First-principles data

alpha-gallium oxide; PW91 (remark: doubtful: it includes the strain energy of another functional's geometry); enthalpy of formation: -1.8 eV per atom; vs lab value: Ga2O3 (monoclinic, C2/m): formation enthalpy = -1089.1 kJ/mol (298 K)
C₄Si₃V (space group P3m1), neutral v_C (site 2 of 4), 32-atom supercell; DFT-PBEsol; D(E) averaged from about 0.4 eV below to about 0.4 eV above E_F: 0.276 states/eV per atom; spin polarisation near the Fermi level: 17.90 %; total magnetization of the cell: 3.805 μB; highest spin magnetic moment among all atomic sites: 1.237 μB
ReNCl4 (space group I4), neutral Cl-on-N antisite, 24-atom cell, from the pure elements; rev-vdW-DF2; defect formation energy: -0.8 eV
C₃Ta₂V (space group I4/mmm); DFT-PBE; D(E) averaged from about 0.4 eV below to about 0.4 eV above E_F: 0.421 states/eV per atom